Computed values

1. amorphous phase of Si4O5N2, one NH3 molecule, at one cell's bottleneck, in a ring of 7 Si, 3 N and 4 O atoms, centred 1.95 Å from the nearest atom of the undisturbed glass, closest contact H to O 2.32 Å: PBE0-D3(BJ) on r2SCAN+rVV10 geometries (remark: not checked against measurements; a learned potential made the glass) percolation barrier for permeation through the glass, measured from the free gas 0.61 eV, migration energy E_m (deepest site to the peak of the lowest-barrier path across the glass) 2.61 eV
2. amorphous In-Zn-O with In:Zn = 5:1, In atom (bonded to 5 O at 2.04 to 2.23 Å) (the higher in coupling of 2 such), no defects, quench #5: LAK on r2SCAN geometries (remark: such values missed their lab check, which had only other elements; a learned potential made the glass) C_Q (e²qQ/h) of ¹¹⁵In 131 MHz
3. reaction Cu(P(CH3)3)(Cp)* → Cu(P(CH3)3)* + (Cp)* on Al-terminated θ-CuAl2(001) precovered with 6.6 CH3 per nm², A = 1.83 nm²: optB88-vdW//rev-vdW-DF2 (remark: the same calculation in rev-vdW-DF2 missed its lab check on clean surfaces' barriers; the saddle has no imaginary mode on a rigid slab; the surface itself rearranges; the layer rearranges into a higher form than its reference, and a lower one may exist) transition-state energy relative to the gas-phase reactant -0.26 eV
4. carbon interstitial (C_i) in the vicinity of the SiO2–4H-SiC(11-20) interface, 0.7 Å into the 4H-SiC from interface 2, bonded to 1 C + 3 Si at charge +2, bonded to 1 C + 3 Si at charge -2, Fermi level at the VBM of 4H-SiC, against graphite: HSE06 (remark: one site in one model; not converged with the cell's size; its depth differs with its charge; not checked against measurements) formation energy for a defect charge of +2 0.18 eV
5. amorphous Ga-Zn-O with Ga:Zn = 1:2, O atom (bonded to 4 Zn at 1.92 to 2.10 Å), no defects, quench #6: LAK on r2SCAN geometries (remark: such values missed their lab check; a learned potential made the glass) ¹⁷O NMR quadrupolar coupling parameter C_Q 3.57 MHz
6. gaseous SiMeCl2, name: dichloro(methyl)silicon: binary-encounter-Bethe (BEB) theory on G0W0 levels//ωB97X-D3(BJ) (remark: not checked against measurements) rate coefficient for ionization by electron impact (Maxwell–Boltzmann distribution, k_BT_e = 2 eV) 3.3e-16 m³/s, rate coefficient for ionization by electron impact (Maxwell–Boltzmann distribution, k_BT_e = 3 eV) 2.7e-15 m³/s, rate coefficient for ionization by electron impact (Maxwell–Boltzmann distribution, k_BT_e = 5 eV) 1.8e-14 m³/s, rate coefficient for ionization by electron impact (Maxwell–Boltzmann distribution, k_BT_e = 10 eV) 9.5e-14 m³/s
7. aqueous-phase oxidation by the ClO⁻ anion of the Si-Si bond in SiF2-Si on a silicon (100) surface modeled by an edge of a ten-atom silicon cage with H termination, single-step oxidation in 1 M etchant, 3 extra water molecules treated explicitly: B3LYP-D4/C-PCM (remark: this method missed its lab check; rough, as its top isn't a saddle; only the oxidant's O transfer was searched, and its Cl transfer may be much faster) free energy rise between the two structures that determine the ωB97M-V barrier (25 °C) 44.3 kJ mol⁻¹
8. the reaction NiCl2* → NiCl* + Cl* on Al/Ni-terminated NiAl(110) precovered with 7.5 CH3 per nm², 0.94 nm² cell: optB88-vdW//rev-vdW-DF2 (remark: this method puts whole depositions too far uphill; the layer rearranges into a higher form than its reference, and a lower one may exist; the layer rearranges into a lower form than its reference; an adsorbed state may be short-lived; the layer has a lower arrangement that the search missed) ΔE_r (each adsorbed species calculated separately) -0.93 eV
9. transition state of the gas-phase protolysis Ti(CH3)(NH2)Cp2 + NH3 → Ti(NH2)2Cp2 + CH4, on the singlet potential energy surface: ωB97X-D3(BJ) imaginary frequency ν‡ (absolute value) 349 cm^-1, overall charge on the first reactant's atoms by Hirshfeld (stockholder) partitioning -0.09 e
10. carbon interstitial (C_i) in the vicinity of the Al2O3–4H-SiC(0001) interface, 1.7 Å from the C-face 4H-SiC (000-1) interface (interface 2) into the amorphous Al2O3, (1 Al + 2 O) bonded at q = 0, (2 Al + 1 O) bonded at q = -4: TASK (remark: one site in one model; includes a wider rearrangement of the stack; its rebonding leaves an atom further out short of a bond; involves a charge that breaks a bond of the interface's own; the defect moves or rebonds away from this site; not converged with the cell's size; the same calculation in HSE06 missed its lab check) Fermi level above the 4H-SiC VBM at which charge states 0 and -1 have equal formation energy 0.35 eV, Fermi level above the 4H-SiC VBM at which charge states -1 and -2 have equal formation energy 0.80 eV
11. amorphous Ga-Zn-O with Ga:Zn = 1:1, O atom (bonded to 1 Ga and 2 Zn; 3.45 Å from the defect) at an O vacancy (charge 0; the missing O was bonded to 2 Ga and 1 Zn; nearest metals Ga at 1.7 Å, Zn at 1.9 Å, Ga at 2.9 Å, Ga at 3.0 Å and Ga at 3.6 Å): HSE06 on r2SCAN geometries (remark: such values missed their lab check; a learned potential made the glass; includes a lasting rearrangement of the glass) ¹⁷O NMR quadrupolar coupling parameter C_Q 5.10 MHz
12. ordered Mg0.5Zn0.5Se in P-4m2, Zr_Zn center, ordered alloy: r2SCAN+rVV10 with HSE06 band edges (remark: less sure for a partly filled d or f shell; the host's gap may be too narrow) (+/2+) CTL above the VBM 1.58 eV, (+/2+) CTL below the CBM 1.37 eV, (0/+) CTL above the VBM 2.60 eV, (0/+) CTL below the CBM 0.35 eV
13. individual tungsten atom adsorbed on the (111) surface of platinum under an equibiaxial compressive strain of 1.5%: transition-state theory on PBEsol with r2SCAN+rVV10's prefactor (remark: not checked against measurements) single-path hopping rate in the most favourable direction at 25 °C 1.4e+08 s⁻¹, single-path hopping rate in the most favourable direction at 100 °C 1.1e+09 s⁻¹, single-path hopping rate in the most favourable direction at 250 °C 1.2e+10 s⁻¹, single-path hopping rate in the most favourable direction at 400 °C 4.5e+10 s⁻¹
14. N diffusion along the Ir(111)/O-terminated α-quartz SiO2(0001) coincidence interface, 13:4 coincidence cell, rotation angle 13.9°, SiO2 strained by -0.4% and -0.4%: RPBE (remark: the same calculation in r2SCAN missed its lab check; an idealized interface; some host atoms leave their sites in the lowest form) [-101] diffusion activation energy, migration plus any defect formation 1.66 eV, [1-21] diffusion activation energy, migration plus any defect formation 1.66 eV, minimum activation energy over directions, referenced to bulk diffusion -0.35 eV, E_a,gb(min) − E_a,bulk + ΔE_seg -2.23 eV
15. ordered Ga0.25Al0.75P in P-43m, H_i center, ordered alloy: r2SCAN Bader charge on H for defect charge state q = +1 -0.55 e, Bader charge on H for defect charge state q = -1 -0.78 e
16. amorphous In-Zn-O with In:Zn = 2:1, O atom (bonded to 1 In and 3 Zn; to 1 In and 2 Zn without the defect; 3.21 Å from the defect) at two interstitial H from a split H2 (charge 0; as one H on metal and a hydroxyl; the metals nearest to either H are Zn at 1.6 Å, Zn at 1.7 Å, In at 2.6 Å, Zn at 2.6 Å and In at 2.6 Å): HSE06 on r2SCAN geometries (remark: such values missed their lab check; a learned potential made the glass; the sign means little, as η is near 1) ¹⁷O NMR quadrupolar coupling parameter C_Q 2.17 MHz
17. orthorhombic MoO3, B_Mo center: HSE06 (remark: a further charge may be stable) highest thermodynamically stable charge state 2 e, lower limit of the stable charge states -3 e
18. (CH3)3CNH2 adsorbed on Cl-precovered Ir(111) with 6.8 Cl atoms per nm², A = 1.03 nm²: r2SCAN+rVV10//rev-vdW-DF2 (remark: the same calculation in rev-vdW-DF2 missed its lab check on clean surfaces) ΔE_ads (negative for stable adsorption) -1.61 eV, change in adsorption energy relative to the clean surface (positive = weaker binding) 0.22 eV
19. Ni at a Σ = 13 (510)[001] symmetric tilt GB in body-centred cubic Mo, 1 solute atom per 0.76 nm²: r2SCAN (remark: only its sign was checked against measurements) Rice-Wang change in cleavage work per impurity atom (negative when embrittling), impurity left in place on cleavage 0.19 eV, change in the Griffith work of interfacial separation due to the solute (solute left at the site where cleavage finds it) 0.04 J m⁻²
20. the aqueous cleavage of the Sc-N bond of Sc(OH)F(H2O)-NHSc(OH)2(H2O) (a cluster model of ScN) by F⁻, 3 further explicit waters, etchant at 1 mol/L, a path on which the metal first binds the new group: ωB97M-V/C-PCM//B3LYP-D4 (remark: this method missed its lab check; includes the metal's uptake of water; the metal may hold too few waters; forms with a further bridge, which can be much lower, were left out) G(reactant complex) − G(separated reactants) at 25 °C -88.9 kJ mol⁻¹, relative Gibbs energy of TS1 (Sc-F formation, 25 °C, separated reactants taken as zero) -59.3 kJ mol⁻¹, relative Gibbs energy ΔG of the intermediate (bond uncleaved, incoming non-water group bound to the metal, 25 °C, separated reactants as zero) -123.4 kJ mol⁻¹, G(TS2) − G(separated reactants) for Sc–N bond breaking with H transfer at 25 °C -71.4 kJ mol⁻¹, relative Gibbs energy of the post-reaction complex (25 °C, separated reactants as zero) -182.6 kJ mol⁻¹
21. TiO2:Dy,H (rutile, 1 Dy_Ti + 1 H_i in 16 f.u.), most stable of the configurations tested, unstressed, P1 space group: HSE06 on r2SCAN+rVV10 geometries (remark: not checked against measurements; the rutile cell can't hold a distortion that may lower it; 4f levels left out) theoretical energy gap 3.49 eV
22. extra O atom at an interstitial site near the amorphous Hf0.5Zr0.5O2/amorphous SiO2 interface, 4.0 Å into the amorphous Hf0.5Zr0.5O2 layer from interface #1, charge-+2 geometry bonded to 3 Hf + 1 O, charge--2 geometry bonded to 1 Hf + 1 Si: HSE06 (remark: one site in one model; includes a wider rearrangement of the stack; the defect moves or rebonds away from this site; not converged with the cell's size; its depth differs with its charge; this method missed its lab check) trap energy E_T − E_V for the 0/-2 transition, with respect to the a-Hf0.5Zr0.5O2 valence band 1.49 eV, thermodynamic transition level (0/-2), energy below the conduction band minimum of amorphous Hf0.5Zr0.5O2 3.82 eV, trap energy E_T − E_V for the 0/-2 transition, with respect to the a-SiO2 valence band 2.25 eV, thermodynamic transition level (0/-2), energy below the conduction band minimum of amorphous SiO2 5.23 eV
23. Si2H6* → 2 SiH3* at the Si-terminated Mo3Si(110) surface covered beforehand by 3.7 PF3 per square nanometre, A = 1.35 nm²: RPBE//rev-vdW-DF2 (remark: the layer rearranges into a higher form than its reference, and a lower one may exist; the saddle is mainly another motion than the bond's breaking; the clean surface's value is doubtful) E_TS(covered) − E_TS(clean), both relative to the gas phase 1.28 eV
24. hydroxylated hexagonal La2O3(0001) surface at a coverage of 10.0 OH nm⁻², C atom (in C2H5Al; bonded to 2 H, C and Al) of the adsorbed product of the step O-H* + O-AlEt2* → (O)2AlEt* + C2H6 (earlier: AlEt3 monomer binds at O-H and loses Et as C2H6), adsorbed at an areal density of 0.83/nm²: HSE06 ΔSCF on r2SCAN+rVV10 geometries (remark: its lab check passed, but had no case like this; one of several forms of this termination; the surface is metastable, as it has a lower form; the product may have lower forms; a little less sure, as it converged slowly) C 1s binding energy (referenced to the vacuum level of the adsorbate-free surface, calibrated to one measured line) 287.33 eV
25. Ni(CH2CHCH2)2* → Ni(CH2CHCH2)* + CH2CHCH2* reaction on nickel-terminated δ-Ni2Si(100) (axes b < a < c): harmonic transition-state theory on r2SCAN+rVV10//rev-vdW-DF2 (remark: the same calculation in rev-vdW-DF2 missed its lab check on barriers) log10 k_f(200 °C) in s⁻¹ 9.6, log10 k_f(300 °C) in s⁻¹ 10.2, log10 k_f(400 °C) in s⁻¹ 10.7
26. NH2/NH-terminated β-Si3N4(0001) (6.0 NH2 nm⁻², 6.0 NH nm⁻²), band of the Si-N stretch of NH2 bonded to Hf and Si (the lower in wavenumber of 2 such; 2 modes per cell) at the reacting site before the step N-HfCl2(NH2)* + NH3 → N-HfCl(NH2)2* + HCl (earlier: HfCl4 binds at N-H and loses Cl as HCl, then NH3 replaces the grafted group's Cl with NH2, releasing HCl), simulation cell of 1.5 nm²: rev-vdW-DF2 (remark: not checked against measurements; less sure, as it couples to atoms that were held) integrated IR absorption intensity per cell, polarised along the surface normal 1.9 km/mol
27. c-In2O3, Mg_In–N_O center, charge +2, spin 1, on the In site with 6 O at a mean 2.19 Å, about C1 symmetry, nucleus: Mg with 5 O at 1.99 to 2.16 Å and 1 N at 2.33 Å, part of the defect, 2.33 Å from the atom with the most spin: DD-PBE0 on HSE06 geometries magnesium-25 quadrupole coupling constant eQV_zz/h 18.4 MHz, local spin population from Voronoi analysis 0.008 electrons
28. bare m-HfO2(-111) with adsorbed Br2, coverage 0.76 per nm², reacted: split into Br (on Hf) and Br (on O), 1 Br-Br bond opened: rev-vdW-DF2//r2SCAN+rVV10 (remark: not checked against measurements; other products may be lower) energy of reactive adsorption from the gas phase, negative for exothermic adsorption -0.88 eV
29. Ru(0001), with a full layer of H in fcc hollows, Hf atom (in a molecule with no bond to the surface; bonded to 3 N and 5 C) of intact adsorbed HfCp(NMe2)3, coverage 0.99 per nm²: r2SCAN ΔSCF on r2SCAN+rVV10 geometries (remark: not checked against measurements; at best metastable, as a reacted form is lower; less sure for a transition metal in a compound) initial-state part of the Hf 4f7/2 shift (relative to Hf bonded to 3 N and 5 C in gaseous HfCp(NMe2)3, after adding the adsorbate-free surface's work function) 0.89 eV
30. rutile SnO2 in P42/mnm, Fe on Sn's site, net spin 3 μB at charge +1 and 4 μB at charge 0: HSE06 (0/+) CTL above the VBM 0.59 eV, (0/+) CTL below the CBM 2.27 eV
31. In at the Σ3 (112)[1-10] symmetric tilt grain boundary in fcc Rh, substituting for Rh 0.5 Å from the boundary plane, one solute atom per 0.71 nm²: r2SCAN (remark: this method missed its lab check) impurity segregation energy with respect to the substitutional position in bulk Rh (negative = attractive) -0.24 eV
32. planar-constrained hexagonal h-GaN with 2.08% of the cations replaced by Li and 4.17% by Hf, zero stress, one Ga45Hf2LiN48 special quasirandom structure (SQS): r2SCAN+rVV10 average effective coordination number of N 3.6, mean bond length around N 1.948 Å